* Mo2Se3Te (P3m1): PBE+D3(BJ) CBM effective mass 0.52 m₀
* Na4HgAs2 (R-3m): DFT (PBEsol) CBM effective mass 0.17 m₀
* GaAl6P7 (Cm), (010) in-plane biaxial strain of -3%, no out-of-plane cell relaxation: DFT (r2SCAN) CBM effective mass 0.32 m₀
* K2TaSbO6 (Fm-3m): DFT (r2SCAN) CBM effective mass 0.36 m₀
* cesium sodium yttrium chloride (P4/mmm), pressurized to 8 GPa: DFT (PBEsol) CBM effective mass 0.90 m₀
* La4HfTi3O14 (R-3m): DFT (PBE) (remark: doubtful) CBM effective mass 1.12 m₀
* NbVO5 (Cm), -0.8% biaxial strain in the (001) plane: rSCAN CBM effective mass 1.43 m₀
* zirconium titanate (Cmmm), (001) in-plane biaxial strain of -1%: DFT (PBE) (remark: doubtful) CBM effective mass 0.97 m₀
* Mg3Cd2Zn3O8 (P3m1), +3% uniaxial strain along [1-100], other dimensions held: DFT (PBE) CBM effective mass 0.19 m₀
* InScN2 (P3m1): DFT (PBE) CBM effective mass 0.21 m₀
* Cu2WO4 (Fd-3m): DFT (PBEsol) CBM effective mass 0.44 m₀
* Ge4S3Se5 (C2), (001) in-plane biaxial strain of +2%, no out-of-plane cell relaxation: DFT (r2SCAN) (remark: doubtful) CBM effective mass 1.05 m₀
* boron nitride, freestanding sheet: DFT (PBEsol) CBM effective mass 0.93 m₀
* Cs2Pb2Cl3Br3 (P-4m2): DFT (PBEsol) CBM effective mass 0.22 m₀
* Pb3HfZr2O9 (Cmmm): DFT (PBEsol) (remark: doubtful) CBM effective mass 0.27 m₀
* Cs2Ca2Cl3Br3 (Pmm2): MS2 CBM effective mass 0.38 m₀
* Cd3ZnS2Se2 (Pm), uniaxial strain ε = -1.5% along [010]: DFT (PBE) CBM effective mass 0.09 m₀
* elpasolite-type Cs2AgInF6: DFT (r2SCAN) CBM effective mass 0.45 m₀
* AlCu2GaO4 (P-3m1): DFT (PBEsol) CBM effective mass 0.54 m₀
* Sr3Hf2ZrO9 (P4/mmm): SCAN CBM effective mass 0.53 m₀
* MgZnO2 (R-3m), (0001) in-plane biaxial strain of +2.25%, no out-of-plane cell relaxation: DFT (PBE) CBM effective mass 0.25 m₀
* Na3AsSe4 (P-421c), +2.25% biaxial strain in the (001) plane, other dimensions held: DFT (PBEsol) CBM effective mass 0.47 m₀
* InGa2AlO6 (Cm), +3% uniaxial strain along [010], other dimensions held: DFT-LDA CBM effective mass 0.24 m₀
* Al8As7Sb (Pm): vdW-DF-C09 (remark: doubtful) CBM effective mass 0.20 m₀